Ga4P3SCl (space group Pmn21) by r²SCAN+D4 (remark: or more) → maximum eigenvalue of the hole effective-mass tensor 50 mₑ
Cu<sub>3</sub>TaTeSe<sub>3</sub> (space group R3m, #160) by r2SCAN → maximum eigenvalue of the hole effective-mass tensor 0.774 mₑ, vertical energy spacing from the valence band edge to the next band below 0.00 eV
CaMn<sub>2</sub>Bi<sub>2</sub> (space group P-3m1, #164) by r2SCAN → maximum eigenvalue of the hole effective-mass tensor 1.17 mₑ, vertical energy spacing from the valence band edge to the next band below 0.00 eV, minimum energy separation to the next conduction band for states near the CBM 0.48 eV, minimum splitting between the top two valence bands near the VBM 0.00 eV
LiBiO2 (space group Pccm) by r2SCAN → maximum eigenvalue of the hole effective-mass tensor 5.63 mₑ, vertical energy spacing from the valence band edge to the next band below 0.28 eV, minimum energy separation to the next conduction band for states near the CBM 0.05 eV, minimum splitting between the top two valence bands near the VBM 0.06 eV